PtAg2 (space group P2/m), (001) surface, 12.3 Å film | r2SCAN+SOC | work function φ: 4.54 eV
hexagonal PtTi6Ge2(10-10) slab (space group P-62m), 18.6 Å thick | r2SCAN+SOC | work function φ: 4.08 eV